the reaction AlH(CH3)I* → AlH(CH3)* + I* on Al-terminated Al3Ta(110) by RPBE//rev-vdW-DF2 (remark: this method puts whole depositions too far uphill) => reaction energy (each species adsorbed separately) 0.20 eV
step SiH4* + F* → SiH3* + HF* on Mo(110) with a preadsorbed F coverage of 7.1 nm⁻², supercell area of 1.12 nm² by r2SCAN+rVV10//rev-vdW-DF2 (remark: not checked against measurements; the layer rearranges into a higher form than its reference, and a lower one may exist; an adsorbed state may be short-lived; it may split as it lands) => reaction energy (each species adsorbed separately) 1.11 eV
the reaction SiFCH3* → SiCH3* + F* on Si-terminated tetragonal WSi2(112) by r2SCAN+rVV10//rev-vdW-DF2 (remark: not checked against measurements) => reaction energy (each species adsorbed separately) -0.34 eV
SiBr2Cl_ads → SiBr2_ads + Cl_ads on silicon-terminated TaSi2(10-12) by rev-vdW-DF2 (remark: not checked against measurements) => reaction energy (each species adsorbed separately) -0.20 eV
loss of the CH2C(CH)CH2 ligand from adsorbed Ru(CH2C(CH)CH2)(CO)3, giving Ru(CO)3* + CH2C(CH)CH2*, on Ru(10-15) by rev-vdW-DF2 (remark: this method puts whole depositions too far uphill) => reaction energy (each species adsorbed separately) -0.48 eV
organosilicate glass (SiCOH) with CH3/Si = 1/3 (Si30C10O55H30 model), reaction Si-CH3 + H2 → Si-H + CH4 of one molecule with one Si-CH3 bond, attack on Si bonded to 3 O and 1 C, cleaving one 1.83 Å bond to C that carries 3 H and 1 Si, at 107°, 112° and 113° to that bond, site chosen for low TS energy by PBE0-D3(BJ) on r2SCAN+rVV10 geometries (remark: the same calculation in r2SCAN+rVV10 missed its lab check on reaction energies; the glass is a bond-switching model) => reaction energy (from the free gas and the empty glass, with the by-product removed to the gas, negative if favourable) -0.10 eV
clean TiN(100) surface, reaction EtOH → C2H5O* + H* (by C-H scission, on the surface's metal atoms; EtOH = ethanol), surface cell area 1.16 nm² by rev-vdW-DF2//r2SCAN+rVV10 (remark: not checked against measurements) => reaction energy (from the separated reactants to the adsorbed products) 0.00 eV
elementary step ZnF2* + * → ZnF* + F* on W(110) by RPBE//rev-vdW-DF2 (remark: this method puts whole depositions too far uphill; an adsorbate has partly split) => reaction energy (each species adsorbed separately) -0.20 eV
a-Si4O5N2, reaction Si-N + H2O → Si-OH + H-N of one molecule with one Si-N bond, one typical site, r(Si–N) = 1.73 Å, CN of attacked Si = 2 O + 2 N, CN of leaving N = 3 Si, θ(Si–N–Si) = 131°, 131° from the reacting bond by r2SCAN on r2SCAN+rVV10 geometries (remark: the same calculation in r2SCAN+rVV10 missed its lab check on reaction energies; a learned potential made the glass; the attacked bond doesn't fully break) => reaction energy (from the free gas and the empty glass, negative if favourable) 0.43 eV
Ir(111) whose terrace holds 1.0 F atoms per nm², etch step *Ir + *F → IrF(g) (the Ir is an adatom, and takes F from the terrace), 1.02 nm² supercell by rev-vdW-DF2//r2SCAN+rVV10 (remark: not checked against measurements; another form of the site takes a further ligand with no barrier; its electronic state is in doubt) => reaction energy (to the adsorbed products, before desorption) -0.16 eV, reaction energy (to the adsorbed product in its lowest form found) -1.42 eV
the reaction CH2CCH* → CH2CC* + H* on Cu(111) by optB88-vdW//rev-vdW-DF2 (remark: not checked against measurements) => reaction energy (each species adsorbed separately) 0.39 eV
reaction CoCl* + H* → Co* + HCl* on Co/Si-terminated CoSi2(110) by r2SCAN+rVV10//rev-vdW-DF2 (remark: this method puts whole depositions too far uphill) => reaction energy (each species adsorbed separately) 0.77 eV
reaction Si2H6* → 2 SiH3* on Ni-terminated δ-Ni2Si(100) (axes b < a < c) by rev-vdW-DF2 (remark: not checked against measurements) => reaction energy (each species adsorbed separately) -0.85 eV
amorphous SiN:H network in which H makes up 20% of the atoms (Si44N62H26 cell), reaction Si-N + H2S → Si-SH + H-N of one molecule with one Si-N bond, on average for 3 bonds taken as representative by PBE0-D3(BJ) on r2SCAN+rVV10 geometries (remark: the same calculation in r2SCAN+rVV10 missed its lab check on reaction energies; the glass is a bond-switching model; many such bonds gave no path; at some sites the attacked bond doesn't fully break; at some sites it includes a lasting rearrangement of the glass) => reaction energy (from the free gas and the empty glass, negative if favourable) 1.72 eV
the reaction CH2NCCH* → CH2NCC* + H* on Ni/Si-terminated NiSi(111) by RPBE//rev-vdW-DF2 (remark: not checked against measurements) => reaction energy (each species adsorbed separately) 0.60 eV
a-Si3N4, reaction Si-N + NH3 → Si-NH2 + H-N of one molecule with one Si-N bond, bond selected as typical, Si–N distance 1.84 Å, first shell of 4 N for the attacked Si and 3 Si for the leaving N, Si–N–Si angles involving the bond 102°, 118° by r2SCAN+rVV10 (remark: this method missed its lab check on reaction energies; a learned potential made the glass; other bonds change too) => reaction energy (from the free gas and the empty glass, negative if favourable) 1.43 eV